{"formula": "ZrTiS4", "sg": "P-3m1", "case": "+1.8% shear strain between [0001] and [1-100]", "xc": "HSE", "remark": "doubtful: the step to a band edge, which was taken from another method's bands, may not hold here", "theoretical lowest direct band-gap energy E_dir [eV]": 1.047}